First-principles data

[r²SCAN] barium strontium titanium oxide BaSrTi2O6 (No. 38), Zr incorporated on the Ti sublattice (Zr_Ti), 1/6 substitution: lattice constant a = 7.972 Å, lattice constant b = 5.663 Å, lattice constant c = 5.673 Å, mean distance from the doped site to its 6 nearest neighbours = 2.077 Å, change in volume per atom = 2.792 %
[GGA-PBEsol] MgZn4O5 (Cm), neutral Zn vacancy (site 1 of 4), 30-atom cell: mean outward shift of the defect site's first shell of neighbours = 0.202 Å, largest shift of a host atom = 0.208 Å
[DFT-LDA] CaCd2As2 (P-3m1), neutral Cd-on-As antisite, 30-atom cell (remark: doubtful: a missing or small moment may come from starting with too little spin, or none): net spin moment of the cell = 0.000 μB, largest spin moment on one atom = 0.000 μB
[DFT-LDA] TiGeSi (F222), (110) surface, 4.3 Å film (remark: doubtful: it includes the strain energy of another functional's geometry): surface energy = 1.98 J/m²